DD-PBE0 gives O-site vacancy in 1:5 In:Zn amorphous oxide (cation atomic ratio) (150-atom model no. 3, EF = E_CBM, chemical potential from ½O2) (remark: a learned potential made the glass; not checked against measurements; corrected for the glass's own relaxation; a lower path may be missing) a lowest formation energy plus long-range migration barrier (charge +2) of 3.84 eV.

optB88-vdW//rev-vdW-DF2 predicts that the decomposition step of surface-bound cyclic C(CHC)CHCHCHCH to cyclic C(CHC)CCHCHCH plus adsorbed H on Ru(0001) (remark: the same calculation in rev-vdW-DF2 missed its lab check) has an activation barrier from the adsorbed reactant of 1.31 eV.